Simulation summary

- ScZnAg2 (space group P4mm), on the lattice of ScAuAg2: HSE06 theoretical band gap 0.0 eV
- Ba2Au3Si (space group Pmm2): HSE06 theoretical band gap 0.0 eV
- rock-salt RaSe (space group Fm-3m): HISS+SOC theoretical band gap 3.1 eV
- Y2Zn6Mg (space group P-3m1): r²SCAN+SOC theoretical band gap 0.0 eV
- Mg2Si (space group Fm-3m): WC (remark: doubtful: the gap is so narrow that the bands may be crossed or inverted) theoretical band gap 0.1 eV; vs lab value: band gap 0.77 eV (antifluorite, 0 K)
- CsICl2 (space group R-3m): PBEsol theoretical band gap 2.2 eV
- Cs2CdBr (space group Cmcm): HSE06 theoretical band gap 0.0 eV
- Pb4SiGe3 (space group P3m1), -1.5% biaxial strain in the (10-10) plane: HSE06 theoretical band gap 0.0 eV
- ZrAs (space group P63/mmc), started as NiAs type: HSE03+SOC theoretical band gap 0.0 eV
- Zr2AgCd (space group P4/mmm), on the lattice of Zr2AgZn: HSE06 theoretical band gap 0.0 eV
- ScInN2 (space group Pmmn): HSE06 theoretical band gap 2.9 eV
- InAlAsSb (space group Pmm2): HSE06 theoretical band gap 0.8 eV
- Al2B2As3P (space group Pm): PBEsol (remark: doubtful: the gap is so narrow that the bands may be crossed or inverted) theoretical band gap 0.0 eV
- FeMn3B2 (space group Fmm2): HSE06 theoretical band gap 0.0 eV
- WSCl4 (space group P-1): HISS theoretical band gap 3.2 eV
- Ge2TeS2 (space group Cc): HSE06 theoretical band gap 2.2 eV